HSE06 gives the (0 0 1) surface of silver selenate (Ag2SeO4) [Fddd] (15.7-Å-thick slab) an ionization energy of 7.37 eV.
PBEsol gives a Va(S)^{×} center in a sheet of GaSF (supercell of 48 atoms) (remark: doubtful) an ionization energy of 6.53 eV.
HISS gives the (100) surface of SrAu2SiSe4 [I222] (6.6 Å film) an ionization energy of 6.64 eV.
r2SCAN+SOC gives the (11-20) surface of HfMgAs2 [R3m] (7.6-Å-thick slab) an ionization energy of 4.45 eV.
vdW-DF2 predicts that the (110) surface of CaPtAs [Pmc21] (11.7 Å film) has an ionization energy of 3.79 eV.
r²SCAN predicts that the (0 1 0) surface of Zn2Ba3P4 [C2/m] (4.3-Å-thick slab) has an ionization energy of 2.40 eV.
SCAN+rVV10 gives the (0 0 1) surface of CaSr4O5 [I4/m] (5.1-Å-thick slab) an ionization energy of 3.67 eV.
HSE06 predicts that the (11-20) surface of nickel trifluoride (NiF3) [R-3] (7.2-Å-thick slab) has an ionization energy of 10.33 eV.
LDA gives the (11-20) surface of Cd4ZnS4Se [R3m] (6.1 Å film) an ionization energy of 5.96 eV.
SOGGA predicts that the (0 0 1) surface of SnGe [P2_1] (hydrogen-terminated film, 15.1 Å thick) has an ionization energy of 4.72 eV.
r2SCAN+D3(BJ)-ATM gives the (110) surface of CdHgTe2 [I-42d] (6.9 Å film) an ionization energy of 5.25 eV.
r2SCAN+rVV10 gives the (1 0 1) surface of AlGaSrSe4 [P4/nbm] (7.2-Å-thick slab) an ionization energy of 5.92 eV.
HSEsol gives a (110) film of SnCdSb2 (~14 Å thick, outermost Sb replaced by P) an ionization energy of 5.00 eV.
r²SCAN predicts that the (10-10) surface of MoVF6 [R-3] (7.4-Å-thick slab) has an ionization energy of 6.54 eV.
rVV10 gives a sheet of CrPO5 [P4/n] (layer count 1) an ionization energy of 7.21 eV.
HSE06+D3 gives a sheet of Zr2HfS6 [R-3] (2 ML) an ionization energy of 7.05 eV.
HSE06 gives a Pt(Hf)^{×} center (next to 1 S and 5 Se) in a sheet of Pt3Hf2S7Se3 (supercell of 30 atoms) (remark: doubtful) an ionization energy of 6.18 eV.
r2SCAN+rVV10 predicts that the (010) surface of TlHfSe2Cl [P21/m] (11.3 Å film) has an ionization energy of 5.72 eV.
HSE06 predicts that a sheet of LiO2Cl has an ionization energy of 6.21 eV.
WC predicts that the (1 1 0) surface of cubic potassium hexafluorogermanate (5.8-Å-thick slab) has an ionization energy of 8.28 eV.
r2SCAN+D3(BJ) gives the (010) surface of BiInO3 [Pna21] (8.4 Å film) an ionization energy of 5.87 eV.
r2SCAN+rVV10 gives the (1 1 0) surface of magnesium acetylide (MgC2) [P4_2/mnm] (8.3-Å-thick slab) an ionization energy of 6.55 eV.
r2SCAN+D3(BJ) predicts that a sheet of InGa3Se3S [Pm] (1 layer) (remark: doubtful) has an ionization energy of 6.15 eV.
LDA gives the (010) surface of Ga3AlN4 [Cm] (7.9 Å film) an ionization energy of 6.04 eV.
LDA predicts that a (100) film of GaInYN3 (thickness: approx. 11 Å, indexing: ordered cell, substitution: Sb for outermost N) has an ionization energy of 4.38 eV.
mBEEF gives a sheet of ScSbSe2Te [Cm] (2 ML) (remark: doubtful) an ionization energy of 4.91 eV.
PBEsol predicts that the (0 1 0) surface of NiCdF4 [Cmmm] (10.4-Å-thick slab) has an ionization energy of 6.17 eV.
PBEsol predicts that the (0 0 1) surface of Sc2GeTe4 [P-1] (19.2-Å-thick slab) has an ionization energy of 4.77 eV.
r2SCAN+D3(BJ)-ATM+SOC gives the (1 0 0) surface of GaCsP [Immm] (3.8-Å-thick slab) an ionization energy of 3.71 eV.
TPSS gives the (1 0 0) surface of BiKO2 [C2/c] (12.8-Å-thick slab) an ionization energy of 5.07 eV.
r²SCAN gives a sheet of Bi2Sb2S3Se3 (remark: doubtful) an ionization energy of 5.63 eV.
r²SCAN gives the (11-20) surface of YAgS2 [P3m1] (4.0 Å film) an ionization energy of 5.73 eV.